Simulation summary

MoNi3 (Pm-3n) was studied in MACE-MPA-0 (machine-learned potential), where its lowest zone-center optical phonon frequency (negative if imaginary) equals 105.0 cm^-1.
CuPtIr (P4/nmm, #129) was studied in r2SCAN, where its volume per atom equals 13.7 A^3/atom.
MgCaAsN3 (P21, #4) was studied in r2SCAN+D4 (remark: doubtful: it includes the strain energy of another functional's geometry), where its excess enthalpy over a mechanical mixture of Cmc21 Mg2AsN3 and Cmc21 Ca2AsN3 equals -2.083 meV per atom.
Within r2SCAN, Cu2Nb (P6/mmm, #191) (keeping the NbAu2 lattice) is found to have a product of resistivity and electron mean free path in the ab plane of 43.36 10⁻¹⁶ Ω m² and a (ρλ)_c of 10.71 10⁻¹⁶ Ω m².
SnMoZr6 (Pm-3, #200) was studied in optB88-vdW, where its formation enthalpy equals -0.11 eV/atom.
Within MACE-MPA-0+D3(BJ) (machine-learned potential), Cd2ZnBeSeTe3 (Amm2, #38) is found to have a volume per atom of 28.3 A^3/atom.
Within PBEsol, ZnCs2F5 (P4/mmm, #123) (+1% equibiaxial strain in (001)) (remark: doubtful: the average over energy may be far from the value at the Fermi level itself, and can even change the other way) is found to have a density of states within about 0.2 eV of the Fermi energy of 0.873 states/eV per atom.
Within LDA, Ga2Ni2ScCa (P-3m1, #164) (remark: without LO-TO splitting) is found to have a highest optical phonon frequency at Γ of 257 cm^-1.